## P2Se (space group Cm)
r2SCAN+rVV10 results
formation enthalpy: 0.02 eV per atom

## Ni13Ga9 (space group C2/m)
r2SCAN meta-GGA results
real part of the dielectric constant at a wavelength of 633 nm: -7.4
ε″(633 nm): 13

## Ga3Zn7 (space group P-1)
r2SCAN meta-GGA results
mean atoms-in-molecules (AIM) charge on Zn: 0.03 e
mean atoms-in-molecules (AIM) charge on Ga: -0.06 e

## GaSrH4I (space group C2/m)
r2SCAN shifted to the HSE06 gap results
refractive index n at 21° from [100] (λ = 589 nm): 1.95
RI at 589 nm (26° from the c axis): 1.95
n_b(589 nm): 1.96

## NpAg2LiCl8 (space group P2/m)
r2SCAN+rVV10 results
atomic volume: 24.5 A^3/atom

## MnCu2S3 (space group C2/m)
r2SCAN meta-GGA results
electronic density of states at the Fermi level N(E_F): 0.41 per eV per atom

## MnCaCs2F6 (space group Fm-3m)
r2SCAN+U results
E_VBM − E_VBM(opposite spin): 2.71 eV
absolute difference between majority- and minority-spin CBM energies: 0.43 eV

## PbCdYb (space group P-62m)
r2SCAN meta-GGA results
average interband ε₂ between 800 and 2500 nm: 29